Calculated properties

## Al₄InP₄As (Imm2, no. 44)
GFN1-xTB (tight binding) results
remark: without LO-TO splitting
highest phonon wavenumber at q = 0 (without LO–TO splitting): 404 cm⁻¹